Crystal; Symmetry; Case; Theory; Remark; ΔH_f [eV atom⁻¹]
Co4MnC2P; I4/mcm; -; DFT (PBE); -; 0.1
Ga2AgCuSe4; I-4; -; SevenNet-l3i5 (machine-learned potential); -; -0.5
sarcopside-type Ni3P2O8; P2_1/c; -; PBE+U; -; -2.1
Li6CSe; P-6m2; -; DFT (PBE); -; -0.3
Cr2MoN3; P-62m; P-62m order with 42% unlike pairs; DFT (PBE); doubtful; -0.4
bismuth selenide; -; two-dimensional crystal; DFT (PBE); -; -0.4
FeMnAs; P4/nmm; -; DFT (PBE); -; -0.2
Cr5Na4O12; P-3; -; PBE+U; -; -2.0
Dy7Mn4HgGa12; P4/m; -; DFT (PBE); -; -0.4
PbPd4Si; Pmmn; -; AM05; doubtful: it includes the strain energy of another functional's geometry; -0.4
Au2ThGe2; P4/nmm; -; DFT (PBEsol); -; -0.5
Ge2Sb2SeTe4; Cm; -; AM05+SOC; doubtful: it includes the strain energy of another functional's geometry; -0.1
ScPb2TaO6; Imm2; Pmm2 order with 100% unlike pairs; MACE-MPA-0 (machine-learned potential); -; -2.5
Mg2PCl; R3m; -; PBE+D3(BJ); -; -0.9
ReMo2S6; -; two-dimensional crystal; MACE-MPA-0 (machine-learned potential); -; -0.7
AgYNa2Br6; Fm-3m; -; MACE-MPA-0 (machine-learned potential); -; -1.5
Zr2TaNbSi4; Pmmm; -; PET-MAD-S 1.6 (machine-learned potential); -; -0.4
BaMnSbBi; I4/mmm; -; r2SCAN meta-GGA; doubtful: it includes the strain energy of another functional's geometry; -0.8
Ru3Sr2BaO9; P4/mmm; -; optB88-vdW; doubtful: it includes the strain energy of another functional's geometry; -2.1
Al4PAsSb2; Ama2; -; DFT (PBE); doubtful: it includes the strain energy of another functional's geometry; -0.3
Rb2Hf2O5; P4/mmm; -; optB88-vdW; -; -3.1
PdIrGe2; Pmc2_1; -; TPSS; doubtful: it includes the strain energy of another functional's geometry; -0.4
Al2GaNAs2; P3m1; -; DFT (PBEsol); -; -0.3
CrFe2P12; P21/c; -; DFT (PBE); -; -0.3